Simulation summary

When an Al–F defect pair (Al$_\text{Ti}$–F$_\text{O}$) in tetragonal STO (charge +1, spin 1/2, on the O site with 4 Sr and 2 Ti at a mean 2.49 Å, about C1 symmetry, nucleus: O with 1 Al at 1.88 Å, 1 Ti at 1.90 Å and 3 Sr at 2.75 to 2.80 Å, 2.71 Å from the atom with the most spin) is calculated with hybrid DFT (HSE06) (remark: some of the distortion may be the host's own), the ¹⁷O hyperfine coupling (A$_{xx}$ + A$_{yy}$ + A$_{zz}$)/3 is -1.39 MHz, the ¹⁷O anisotropic hfi parameter (A∥ − a)/2 is -2.67 MHz, the electric quadrupole interaction constant eQV_zz/h of O-17 is -1.46 MHz, the EFG asymmetry (V$_{xx}$ − V$_{yy}$)/V$_{zz}$ is 0.33, the ∫(ρ↑ − ρ↓) dV over the atom's Voronoi cell is 0.014 electrons and the l = 1 component of the spin population in the atom's PAW sphere is 0.013 electrons. We ran ωB97M-V/SMD//B3LYP-D4 on the third transition state in the aqueous cleavage of the Ti-O bond of Ti(OH)3-OTi(OH)3 (a cluster model of TiO2) by HO2⁻ (keeping its O-O bond) (3 further explicit waters, etchant at 1 mol/L, a path on which the metal first binds the new group; at this point: H transfer) and found that its Wiberg bond order between the central Ti and the leaving O is 1.23, its IAO charge on the central Ti atom is 1.43 e and its net atomic charge of the leaving O from IAO population analysis is -0.76 e. When an O atom (bonded to 2 Ga and 1 Zn; 2.84 Å from the defect) at interstitial H (charge +1; as a hydroxyl; nearest metals Ga at 2.4 Å, Zn at 2.5 Å, Ga at 2.5 Å, Ga at 2.6 Å and Zn at 3.3 Å) in amorphous Ga-Zn-O with Ga:Zn = 2:1 is calculated with DFT (r2SCAN) (remark: such values missed their lab check; a learned potential made the glass; the sign means little, as η is near 1), the ¹⁷O quadrupole coupling C_Q (eQV_zz/h) is -4.24 MHz and the electric-field-gradient (EFG) asymmetry η is 0.91. We ran r2SCAN+rVV10 on rescaled rev-vdW-DF2 geometries on N occupying an interstitial site under the Si-terminated (021) face of C49-TiSi$_2$ (axes a < c < b, the most weakly bound atom of an adsorbed layer of 9.8 N atoms/nm² (8 per cell), with the others left on the surface, most stable site 2.37 to 4.73 Å deep) (remark: the same calculation in rev-vdW-DF2 missed its lab check on pure metals; the real surface would probably be partly covered by its own adatoms; the layer reconstructs the surface, and other reconstructions may be lower; reference state: metastable, as a structure with one of the layer's atoms under the surface lies lower) and found that its ΔE relative to on-surface N is 1.59 eV.